Calculations on the (001) surface of LiAlO2 in P41212 (6.3 Å film) with PET-MAD-S 1.6 (machine-learned potential) yield a surface energy of 1.79 J/m².
Calculations on a neutral S vacancy (site 4 of 4) in WMo3S8 in Pmm2 (24-atom cell) with HSE06@PBE yield a calculated widest gap near the Fermi level of 0.763 eV and a calculated gap between filled and empty levels of 0.763 eV.
With DFT (r2SCAN), we obtain for Ag incorporated on the Ni sublattice (Ag_Ni) in NiFeSb in R3m (1 in 8) a substitution energy of 1.84 eV.
With DFT-PBEsol, we obtain for a (11-20)-oriented surface of MgSnN2 (magnesium tin nitride) in P3m1 (3.4 Å film) a surface energy of 1.26 J/m².
Calculations on a (010)-oriented surface of Zr2GaBi in Amm2 (7.8 Å film) with PET-OMat-S (machine-learned potential) yield a surface energy of 1.27 J/m².
With DFT-PBEsol, we obtain for a (010)-oriented surface of Ge2Sc2Se2Te3 in Cm (11.4 Å film) a surface energy of 0.23 J/m².
Calculations on a neutral Mg vacancy in MgAg2Al in Fm-3m (32-atom cell) with DFT-PBE yield a mean outward shift of the defect site's first shell of neighbours of -0.167 Å and a largest shift of a host atom of 0.167 Å.
Calculations on ordered K0.5Na0.5Li3PbO4 in P1 with DFT (r2SCAN) yield a lattice constant a of 5.842 Å, a lattice constant b of 5.975 Å and a lattice constant c of 6.780 Å.
With SevenNet-0 (machine-learned potential), we obtain for C substituting for O in Hf6O in P-31c (1 in 6) a substitution energy of 3.91 eV.
Calculations on Au substituting for Co in La2FeCoSi2 in P-4m2 (1 in 4) with DFT (r2SCAN) (remark: doubtful: it includes the strain energy of another functional's geometry) yield a substitution energy of 0.50 eV.
Calculations on P incorporated on the O sublattice (P_O) (next to 1 Pd) in Ba2PdO3 in Immm (1 in 15) with SevenNet-l3i5 (machine-learned potential) yield a substitution energy of 4.07 eV.
Calculations on neutral Si on the Ge site (Si_Ge) (site 8 of 9) in ordered Ge0.75Si0.25 in Cm (36-atom cell) with HSE06@PBE yield a calculated widest gap near the Fermi level of 0.892 eV and a calculated gap between filled and empty levels of 0.892 eV.